First-principles data

optB86b-vdW on r2SCAN geometries gives Zr migration by the vacancy mechanism in V2AlC (P63/mmc) (on Al's site, paired with a vacancy of Al) (remark: the same calculation in r2SCAN missed its lab check; an upper bound) a Q at fixed vacancy concentration of 0.79 eV.
PBEsol on r2SCAN geometries predicts that Ag diffusion via vacancies in Ru2Al3 (I4/mmm) (on Ru's site, paired with a vacancy of Ru) (remark: the same calculation in r2SCAN missed its lab check; an upper bound) has a Q at fixed vacancy concentration of 3.10 eV.
optB86b-vdW on r2SCAN geometries gives Co migration by the vacancy mechanism in MoSi2 (I4/mmm) (on Mo's site, paired with a vacancy of Mo) (remark: the same calculation in r2SCAN missed its lab check; may not be converged with the cell's size; an upper bound; a lower path may be missing) a Q at fixed vacancy concentration of 5.56 eV.
RPBE on r2SCAN geometries predicts that Re diffusion via vacancies in rhodium aluminide (Pm-3m) (on Rh's site, paired with a vacancy of Rh) (remark: the same calculation in r2SCAN missed its lab check) has a Q at fixed vacancy concentration of 4.21 eV.